First-principles data

1. C₂SiW (#160): revTPSS electronic density of states near the Fermi level (within about 0.4 eV) 0.399 states/eV per atom
2. NiRuSi (#6), neutral vacancy on the Ni sublattice (site 3 of 4), 24-atom simulation cell: r²SCAN electronic density of states near the Fermi level (within about 0.4 eV) 0.647 states/eV per atom
3. AgCoCu (#156), Fe on the Co site, site fraction 1/9: PBEsol (remark: not the ground state) electronic density of states near the Fermi level (within about 0.4 eV) 0.818 states/eV per atom, spin polarization near E_F -64.23 %, net spin magnetization integrated over the cell 15.93 μB, largest on-site spin moment 2.839 μB
4. Al₆TiW (#12), neutral W antisite on the Al site (next to 8 Al, 1 Ti and 3 W), 24-atom simulation cell: r²SCAN electronic density of states near the Fermi level (within about 0.4 eV) 0.447 states/eV per atom
5. A15 Nb3Al (Pm-3n), neutral Nb vacancy, 32-atom cell: SCAN electronic density of states near the Fermi level (within about 0.4 eV) 1.078 states/eV per atom
6. zinc-blende MnN: PBEsol electronic density of states near the Fermi level (within about 0.4 eV) 0.929 states/eV per atom
7. AsFeSi (#216): PBEsol (remark: doubtful) electronic density of states near the Fermi level (within about 0.4 eV) 0.665 states/eV per atom
8. C₂SiTa (#156), neutral vacancy on the Si sublattice (site 2 of 4), 48-atom simulation cell: PBEsol electronic density of states near the Fermi level (within about 0.4 eV) 0.315 states/eV per atom
9. ordered ScTe₀.₅Se₀.₅ (#156), S on the Te site (site 2 of 3), site fraction 1/9: LDA electronic density of states near the Fermi level (within about 0.4 eV) 0.564 states/eV per atom
10. AuGaO₂ (#194): PW91 electronic density of states near the Fermi level (within about 0.4 eV) 0.066 states/eV per atom
11. C₆Si₅Ta (#156), Al on the Si site (site 4 of 5), site fraction 1/20: PBEsol electronic density of states near the Fermi level (within about 0.4 eV) 0.178 states/eV per atom
12. A15 AlV₃: r2SCAN+rVV10 electronic density of states near the Fermi level (within about 0.4 eV) 1.184 states/eV per atom, spin polarization near E_F -20.91 %, largest on-site spin moment 0.494 μB
13. Ba₂NbO₆Ti (#123): LDA electronic density of states near the Fermi level (within about 0.4 eV) 0.222 states/eV per atom
14. AuCd (#166), neutral Cd antisite on the Au site, 32-atom simulation cell: revPBE+D3(BJ) electronic density of states near the Fermi level (within about 0.4 eV) 0.283 states/eV per atom
15. ZrTiN2 (R-3m): r²SCAN electronic density of states near the Fermi level (within about 0.4 eV) 0.350 states/eV per atom
16. S₄VW (#187), Br on the S site (next to 3 V), 6.25% Br doping: PBE electronic density of states near the Fermi level (within about 0.4 eV) 0.312 states/eV per atom